| Compound | Space group | System | Method | Remark | Result |
|---|---|---|---|---|---|
| H-terminated Si(001)-(2×1) with rebonded SB steps | - | reaction SiH3(g) + H* → SiH4(g) (abstraction by a radical) at a surface Si atom that is rebonded to a step, 4.73 nm² cell | transition-state theory on r2SCAN+rVV10 | this method missed its lab check on barriers; a barrierless path may exist; the surface has already gained unpaired spins | log10 of the rate constant of crossing the barrier in s⁻¹ (from the adsorbed state, 400 °C) 11.2; log10 of the rate constant of crossing the barrier in s⁻¹ (from the adsorbed state, 600 °C) 12.1 |
| (0001) surface of β-Si3N4 bearing 6.0 NH2 and 6.0 NH per square nanometer | - | band of the wag of NH2 bonded to Hf (mixed with the bend of NH bonded to Hf and Si; one mode per cell) at the reacting site after the step N-H* + N-Hf(NH2)3* → (N)2Hf(NH2)2* + NH3 (earlier: HfCl4 binds at N-H and loses Cl as HCl, then NH3 replaces the grafted group's Cl with NH2, releasing HCl (three times)), 1.5 nm² cell | r2SCAN+rVV10 | the product may have lower forms; less sure, as it couples to atoms that were held | share of the named motion in the band 63 % |
| GaAs | F-43m | As-core undissociated 60° dislocation with Fe on the Ga site,, Burgers vector 1/2⟨110⟩, line along ⟨110⟩, glide plane (111), core structure: glide set, with a 5/7 ring and a single period, one defect per 16.0 Å of line | HSE06 on r2SCAN geometries | not checked against measurements; includes the potential of a charged line, which depends on the cell | transition level above the bulk valence band (+1/-1, at the core) 0.62 eV |
| indium zinc oxide (amorphous, 2 In per 1 Zn) | - | O atom (neighbours In at 2.09 Å (which has 4 O), In at 2.15 Å (6 O), In at 2.16 Å (3 O); 2.3 Å from the defect) at an O vacancy (charge 0; the missing O was bonded to 2 In and 2 Zn; nearest metals In at 1.7 Å, Zn at 2.2 Å, In at 2.4 Å, Zn at 2.6 Å and Zn at 3.3 Å), 1 eV broadening, energy scale calibrated to ZnO's measured peak | r2SCAN with half a core hole | not checked against measurements; a learned potential made the glass | peak cross-section of the O K-edge absorption (1st of 3 peaks) 1.14 Mb; peak cross-section of the O K-edge absorption (2nd of 3 peaks) 0.75 Mb; peak cross-section of the O K-edge absorption (3rd of 3 peaks) 0.61 Mb |
| α-cristobalite SiO2(101) with 2.4 trimethylsilyl-capped oxygen atoms and 2.4 OH groups per nm² | - | gain peak (mostly the antisymmetric C-H stretch of CH3 bonded to Si) in the infrared difference spectrum (after less before, reacting groups only, field normal to the surface, 20 cm-1 line width) of the step O-H* + SiMe3(NMe2) → O-SiMe3* + HNMe2, 1.6 nm² cell | r2SCAN+rVV10 | such values missed their lab check in r2SCAN+rVV10; one of several forms of this termination; the product may have lower forms | harmonic wavenumber 3089 cm-1 |
| Si2CN4 | Aea2 | interstitial W atom | r²SCAN | the spin is unsure; a lower state may be missing | unpaired electrons (charge +3) 1; unpaired electrons (charge +2) 0.0; unpaired electrons (charge +1) 1; unpaired electrons (charge 0) 0.0; unpaired electrons (charge -1) 1; unpaired electrons (charge -3) 1 |
| the aqueous conversion of [Pb(C2H5O7P2)(H2O)3]⁻ (roughly square pyramidal, singlet, ligand bound by 2 phosphoryl O, protonated at alcohol O and phosphoryl O) to [Pb(C2H5O7P2)(H2O)]⁻ (seesaw, singlet, ligand bound by 3 phosphoryl O, protonated at alcohol O and phosphoryl O) | - | balanced by liquid water; ligand, in any protonation state: 1-hydroxyethane-1,1-diphosphonate | ωB97M-V/SMD//B3LYP-D4 with no outer waters | not checked against measurements | standard Gibbs energy change at 25 °C -28.3 kJ/mol |
| the aqueous conversion of [Fe(C4H5O6)(H2O)4]⁺ (octahedral, quintet, ligand bound by 1 alcohol OH and 1 carboxyl O, protonated at alcohol O, carboxyl O and coordinated alcohol O) to [Fe(C4H5O6)(H2O)5]⁺ (octahedral, quintet, ligand bound by 1 carboxyl O, protonated at alcohol O ×2 and carboxyl O) | - | balanced by liquid water; ligand, in any protonation state: L-tartrate | PBE0-D3(BJ)/SMD//B3LYP-D4 with no outer waters | not checked against measurements | standard Gibbs energy change at 25 °C 1.0 kJ/mol |
| reaction SiH3N(CH3)2* → N(CH3)2* + SiH3* on Ru/Si-terminated CsCl-type RuSi(110) precovered with 7.2 Cl per nm² | - | 0.97 nm² cell | optB88-vdW//rev-vdW-DF2 | the same calculation in rev-vdW-DF2 missed its lab check on clean surfaces' barriers; the surface itself rearranges; the layer rearranges into a higher form than its reference, and a lower one may exist; the barrier may be too high, as the path starts above the reactants' lowest state; only an estimate, as no saddle converged | activation barrier from the adsorbed reactant 2.97 eV |
| Ga-doped antipolar orthorhombic Pbca ZrO2 with 6.25% Ga on the cation sites and 1.56% charge-compensating O vacancies on the O sites | - | clamped to the polar phase's (001) plane at +3% biaxial strain, in its own lowest orientation, one quasi-random Zr30Ga2O63 cell | r2SCAN+rVV10 | not checked against measurements; the polar phase is strongly distorted | energy relative to the polar Pca21 film 2.3 meV per formula unit |
| water-induced Ge–Si bond scission in aqueous GeH2(SiH3)-SiH3 (a molecular model of SiGe) | - | no further explicit waters, etchant at 1 mol/L, direct path with no adduct | DLPNO-CCSD(T)/CBS//B3LYP-D4 plus ωB97M-V/SMD solvation | this method missed its lab check; the change with temperature is unreliable; ωB97M-V's barriers for Ge and SiGe are far above those from measured etch rates | log10 of the Eyring rate per bond in s⁻¹ (80 °C, in pure water) -21.8; log10 of the Eyring rate per bond in s⁻¹ (160 °C, in pure water) -16.1 |
| F at the symmetric tilt GB in hcp Ru with boundary plane (20-21) and tilt axis [1-210] | - | substituting for Ru, 4.18 solute atoms per nm² | r²SCAN | the solute changed the boundary's structure | shortest F-Ru distance 2.22 Å; shortest F-F distance 2.70 Å; Bader charge of the F solute -0.72 e; expansion normal to the boundary, relative to the clean one -0.13 Å |
| otherwise clean InAs(110) surface | - | reaction CH3* + H* → CH4(g) (recombinative desorption) at two top atoms that face each other across a trough (In-CH3 and As-H), 1.57 nm² cell | transition-state theory on ωB97M-V//r2SCAN+rVV10 | r2SCAN+rVV10 missed its lab check on barriers | log10 of the rate constant of crossing the barrier in s⁻¹ (400 °C) 2.9; log10 of the rate constant of crossing the barrier in s⁻¹ (550 °C) 4.5; log10 of the rate constant of crossing the barrier in s⁻¹ (700 °C) 5.7 |
| Co/Si-terminated CoSi(100) with one Si atom 0.6 Å below the surface replaced by Sc | - | - | r2SCAN+rVV10 on rescaled rev-vdW-DF2 geometries | the same calculation in rev-vdW-DF2 missed its lab check on pure metals; the slab may have a lower magnetic state; the clean slab may be magnetic | substitution energy (Sc taken from solid Sc, Si returned to solid Si) 0.06 eV |
| regular Si atom (as a self-trapping site) near the interface of SiO2 on Si3N4 | - | 2.4 Å into the amorphous Si3N4 from interface 1, at a site bonded to 4 N | TASK | one site in one model; the same calculation in HSE06 missed its lab check | effective correlation energy U (charge -1) 0.97 eV |
| AlN (P63mc) with C on 1.39% of the Al sites (6.7×10²⁰ cm⁻³) | - | periodic array of neutral dopants, at the undoped r2SCAN lattice, site symmetry m, no spin-orbit coupling | LAK on r2SCAN geometries | not checked against measurements; another form is close in energy, and other methods may prefer it | shift on doping of the lowest level into which the conduction band edge splits (majority spin) -0.194 eV; spectral weight of the lowest level into which the conduction band edge splits (majority spin) 74 %; shift on doping of the second-lowest level into which the conduction band edge splits (majority spin) 0.396 eV; spectral weight of the second-lowest level into which the conduction band edge splits (majority spin) 22 % |
| reaction Al(acac)Cl2* → Al(acac)Cl* + Cl* on Al/Cu-terminated θ-CuAl2(101) | - | acac: acetylacetonate | r2SCAN+rVV10//rev-vdW-DF2 | this method puts whole depositions too far uphill | reaction energy (each species adsorbed separately) -0.60 eV |
| an As vacancy near the interface of Al2O3 on In0.5Ga0.5As(110) | - | 0.6 Å into the In0.5Ga0.5As from interface 1, the upper (110) face of In0.5Ga0.5As against Al2O3, at a site bonded to 1 Al + 2 Ga + 1 In | HSE06 | one site in one model; one charge is only metastable; this method missed its lab check | transition level above valence band of In0.5Ga0.5As (+1/0) 0.53 eV; transition level below conduction band of In0.5Ga0.5As (+1/0) -0.01 eV; transition level above valence band of amorphous Al2O3 (+1/0) 4.64 eV; transition level below conduction band of amorphous Al2O3 (+1/0) 0.80 eV |
| hydroxyl-covered anatase TiO2(001) with a terminal OH density of 4.7 × 10¹⁴ cm⁻² | - | I atom (bonded to Hf) of intact adsorbed HfI4, coverage 0.78 per nm² | r2SCAN+rVV10 | the real surface's full reconstruction is left out | bond length I-Hf 2.75 Å; height above the adsorbate-free surface's top heavy atom 3.7 Å |
| Y/V co-substituted Pca2₁ HfO2 (Y on 9.38% of cation sites, V on 9.38% of cation sites) | - | stress-free, one quasi-random Hf26Y3V3O64 cell, uniform polarization reversal through the tetragonal structure | r2SCAN+rVV10 | not checked against measurements | switching barrier 45.1 meV per formula unit; energy of the reversed state relative to the start, with the dopants left in place 8.2 meV per formula unit; spontaneous polarization (half the charge switched along c) 40.3 μC/cm² |
| amorphous In-Ga-Zn oxide (In:Ga:Zn = 1:2:1) | - | O atom (bonded to 2 In, 1 Ga and 1 Zn; 3.78 Å from the defect) at interstitial H (charge -1; as a hydroxyl; nearest metals Ga at 2.5 Å, Ga at 2.5 Å, Ga at 2.8 Å, In at 2.8 Å and In at 3.0 Å) | r²SCAN | not checked against measurements; a learned potential made the glass; it may ionize in a larger cell; metals trap two of the electrons, and in HSE06 such forms are almost never as stable as charge +1; includes a lasting rearrangement of the glass; without the cell's charged background, about 0.2 eV higher per unit of positive charge; with the core hole its sign may differ | initial-state O 1s binding-energy shift (relative to its element's mean in the defect-free film) 0.58 eV; initial-state O 1s binding-energy shift (relative to the same atom without the defect) 0.12 eV |
| GaF3 in the amorphous phase | - | reaction Ga(Me2amd)* + F* + H(Me2amd)(g) → Ga(Me2amd)2* + HF(g) (Me2amd = N,N'-dimethylacetamidinate) at a top Ga atom (originally bonded to 5 F), 1.39 nm² cell | HSE06-D3(BJ)//r2SCAN+rVV10 | not checked against measurements; one site of one small amorphous model | reaction energy of the ligand's uptake -0.32 eV |
| (0001)-oriented α-Al2O3 with its surface hydroxylated to 15.3 bridging OH per nm² | - | surface O atom (bonded to 2 Al, and to B of the adsorbate; 0.1 Å below the adsorbate-free surface's top heavy atom; one of 3 alike) beside the adsorbed product of the step O-H* + (O)2BCl* → (O)3B* + HCl (earlier: BCl3 binds at O-H and loses Cl as HCl, then the grafted group loses Cl as HCl to another O-H), coverage 0.73 per nm² | r2SCAN ΔSCF on r2SCAN+rVV10 geometries | its lab check passed, but had no case like this; the product may have lower forms | core-level O 1s binding energy (from the vacuum level of the adsorbate-free surface, calibrated to one measured line) 535.20 eV; core-level O 1s binding-energy shift (relative to the substrate's own line) 0.96 eV; initial-state part of the O 1s shift (relative to the substrate's own line) 0.46 eV; final-state (screening) part of the O 1s shift (relative to the substrate's own line) 0.50 eV |
| ZnO:Lu (P6_3mc, N_Lu = 5.9×10²⁰ cm⁻³, substitutional on 1.39% of the Zn sublattice) | - | periodic array of neutral dopants, at the undoped r2SCAN lattice, no spin-orbit coupling | r²SCAN | not checked against measurements | theoretical band gap of the undoped host 1.232 eV |
| bixbyite In2O3 | Ia-3 | Y on In's site, on the In site with 6 O neighbours at a mean 2.19 Å, net spin 1 μB at charge +1 and 0 μB at charge 0 | DD-r2SCAN + one-dimensional multiphonon theory with HSE06 coupling | the host also self-traps holes; from an extrapolated curve; such values missed their lab check badly, and real capture can be far faster | direct multiphonon capture cross-section at 300 K (hole capture at charge 0) 9.2e-16 cm² |
| ZnS | F-43m | P on S's site at the S core of the 30° Shockley partial, Burgers vector 1/6⟨112⟩, line along ⟨110⟩, glide plane (111), core structure: glide set, unreconstructed, one defect per 15.2 Å of line | r²SCAN | - | distance from P to its nearest atom (at the core, charge +1) 2.22 Å; Löwdin charge of P (at the core, charge +1) -0.83 e; distance of its best site from the core's centre (charge +1) 0.5 Å; excess Voronoi volume of its best site in the clean core (charge +1) 10.1 % |
| monoclinic HfO2 | P21/c | interstitial Rh, charge +2, spin 1/2, about Ci symmetry, nucleus: Hf with 7 O at 2.02 to 2.29 Å, 4.72 Å from the atom with the most spin, mean of 2 alike | HSE06 | hardly checked against measurements for such a metal; the isotropic part lacks core polarization | principal ¹⁷⁷Hf hyperfine value (smallest in size) 5.54 MHz; principal ¹⁷⁷Hf hyperfine value (middle in size) 5.69 MHz; principal ¹⁷⁷Hf hyperfine value (largest in size) 9.30 MHz |
| the third transition state in the aqueous cleavage of the Si-Si bond of SiF-Si at a corner of a ten-atom cage cut from silicon and capped with H, as on a (111) face (a cluster model of silicon) by water (helped by NH3) | - | 3 further explicit waters, etchant at 1 mol/L, associative path; at this point: H transfer | B3LYP-D4/C-PCM | - | Si-Si distance (bond to the leaving group) 4.090 Å; magnitude of the imaginary frequency 775 cm-1 |
| Al3Zr | I4/mmm | complex of a vacant Zr site and an interstitial O atom, D023 structure | PBEsol | not checked against measurements | formation energy relative to that of O's most stable site (extreme Al-rich limit, where a native defect costs no energy) 0.00 eV; formation energy relative to that of O's most stable site (extreme Zr-rich limit, where a native defect costs no energy) 1.98 eV; formation energy relative to that of O's most stable site (chemical potentials midway between their two extremes) 0.68 eV |
| interstitial H near the interface of SiO2 on relaxed Si0.25Ge0.75(001) | - | 1.5 Å into the amorphous SiO2 from interface 2, bonded to 1 O at charge +1, bonded to 1 Si at charge -1 | r²SCAN | one site in one model; shallow levels aren't counted; the H stays a proton, with its electrons on the stack's own atoms; its depth differs with its charge | stable charge with the Fermi level at the VBM of Si0.25Ge0.75 1 e; stable charge with the Fermi level at the CBM of Si0.25Ge0.75 -1 e |
| the gas-phase ion-pair formation e⁻ + TeMe(OtBu) → Te(OtBu)⁺ + CH3⁻ + e⁻ | - | - | CCSD(T)//ωB97X-D3(BJ) | not checked against measurements | thermochemical threshold energy at 0 K 10.11 eV |
| rhombohedral LaAlO3 | - | Bi atom occupying an Al lattice site, charge 0, atom: Bi with 6 O at 2.19 to 2.20 Å, part of the defect | r2SCAN ΔSCF | such values missed their lab check, which had only other elements; the frozen core may make Bi's shifts too large | core-level Bi 4f binding-energy shift (relative to Bi on Al's site at charge +2) -1.70 eV; initial-state part of the Bi 4f shift (relative to Bi on Al's site at charge +2) -1.80 eV; final-state (screening) part of the Bi 4f shift (relative to Bi on Al's site at charge +2) 0.10 eV |